| Crystal | Case | Theory | Remark | Gibbs energy barrier at 25 °C (largest rise from the reactants or any minimum reached first) [kJ/mol] | Log10 of the Eyring rate per bond in s⁻¹ (25 °C, 1 mol/L of etchant) |
|---|---|---|---|---|---|
| the aqueous cleavage of the Ge-Ge bond of GeHF2-GeH3 (a cluster model of germanium) by F⁻ | 3 further explicit waters, etchant at 1 mol/L, associative path | ωB97M-V/C-PCM//B3LYP-D4 | this method missed its lab check; B3LYP-D4 and ωB97M-V disagree, so the saddle may be misplaced; ωB97M-V's barriers for Ge and SiGe are far above those from measured etch rates | 112.0 | -6.8 |